Calculated properties

When the reaction O-H* + SiMe3(NC4H8) → O-SiMe2(NC4H8)* + CH4 (first ligand exchange) on OH-covered a-SiO2 with 4.1 OH nm⁻² (surface supercell of 1.45 nm²) is calculated with transition-state theory on ωB97M-V//r²SCAN+rVV10 with a CCSD(T) cluster correction (remark: r2SCAN+rVV10 missed its lab check on barriers; a barrierless path may exist; one patch of a glass that a learned potential made; the reference surface relaxed to a lower form), the log10 of the rate constant of crossing the barrier in s⁻¹ (from the adsorbed state, 100 °C) is -10.4, the log10 of the rate constant of crossing the barrier in s⁻¹ (from the adsorbed state, 200 °C) is -5.6, the log10 of the rate constant of crossing the barrier in s⁻¹ (from the adsorbed state, 300 °C) is -2.4 and the log10 of the rate constant of crossing the barrier in s⁻¹ (from the adsorbed state, 400 °C) is -0.2.

We ran transition-state theory on r²SCAN+rVV10 on the reaction SiH2* → SiH* + H* (decomposition of an adsorbed fragment; the group's H moves to a surface Ge atom that is bonded to its site) bridging neighbouring atoms of two dimers in one row (Si and Si) on otherwise clean Si0.5Ge0.5(001)-2×1, strained to the lattice of Si (−2.0%) (2.36 nm² cell) (remark: this method missed its lab check on barriers; one random arrangement of the alloy; the reference surface relaxed to a lower form) and found that its log10 of the rate constant of crossing the barrier in s⁻¹ (400 °C) is 4.9, its log10 of the rate constant of crossing the barrier in s⁻¹ (600 °C) is 6.8, its log10 of the rate constant of crossing the barrier in s⁻¹ (800 °C) is 8.0 and its log10 of the rate constant of crossing the barrier in s⁻¹ (1000 °C) is 8.8.

We ran transition-state theory on rev-vdW-DF2//r²SCAN+rVV10 on the reaction CH3* → CH2* + H* (decomposition of an adsorbed fragment; the group's H moves to a surface C atom that is two bonds from its site) at two neighbouring atoms of a step's edge (C-CH3 and bare C) on otherwise H-terminated 4H-SiC(0001) with bilayer steps (surface supercell of 2.62 nm²) (remark: r2SCAN+rVV10 missed its lab check on barriers) and found that its log10 of the rate constant of crossing the barrier in s⁻¹ (1100 °C) is 8.8, its log10 of the rate constant of crossing the barrier in s⁻¹ (1350 °C) is 9.4 and its log10 of the rate constant of crossing the barrier in s⁻¹ (1600 °C) is 9.9.

We ran transition-state theory on ωB97M-V//r²SCAN+rVV10 on the reaction N-AlMe(OiPr)* + NH3 → N-Al(NH2)(OiPr)* + CH4 (co-reactant's ligand exchange; following N-H* + AlMe2(OiPr) → N-AlMe(OiPr)* + CH4; the grafted Al is bonded to one N and one NH2 of the surface) on AlN(10-10) with full NH2 coverage of the surface Al sites and full H coverage of the surface N sites (one per site) (surface supercell of 0.93 nm²) (remark: r2SCAN+rVV10 missed its lab check on barriers; a lower path may exist) and found that its log10 of the rate constant of crossing the barrier in s⁻¹ (from the adsorbed state, 300 °C) is -6.2 and its log10 of the rate constant of crossing the barrier in s⁻¹ (from the adsorbed state, 400 °C) is -3.3.

When the reaction SiCl4(g) → SiCl3* + Cl* (dissociative adsorption) at two top atoms that surface each other across a trough (bare Si and bare Si) on Si(110) surface with its remaining dangling bonds terminated by H (surface supercell of 1.25 nm²) is calculated with transition-state theory on r²SCAN+rVV10 (remark: this method missed its lab check on barriers), the log10 of the rate constant of crossing the barrier in s⁻¹ (from the adsorbed state, 800 °C) is 9.3.

We ran transition-state theory on HSE06-D3(BJ)//r²SCAN+rVV10 on the reaction O-H* + AlMe2(OiPr) → O-AlMe(OiPr)* + CH4 (first ligand exchange) on amorphous HfO2 with 6.7 OH per nm² (1.19 nm² cell) (remark: r2SCAN+rVV10 missed its lab check on barriers; one patch of a glass that a learned potential made) and found that its log10 of the rate constant of crossing the barrier in s⁻¹ (from the adsorbed state, 100 °C) is 0.5, its log10 of the rate constant of crossing the barrier in s⁻¹ (from the adsorbed state, 200 °C) is 2.9, its log10 of the rate constant of crossing the barrier in s⁻¹ (from the adsorbed state, 300 °C) is 4.4 and its log10 of the rate constant of crossing the barrier in s⁻¹ (from the adsorbed state, 400 °C) is 5.5.